Computed values

Within SCAN, alpha-GeTe (+0.75% [0001]/[1-100] shear strain) is found to have a strain energy of 0.261 meV/atom and a shear component of the stress tensor of 0.394 GPa.
6H-SiC ((10-10) in-plane biaxial strain of -0.5%) was studied in PBEsol+D3(BJ), where its strain energy equals 0.943 meV/atom and its average in-plane stress (tensile positive) equals -2.852 GPa.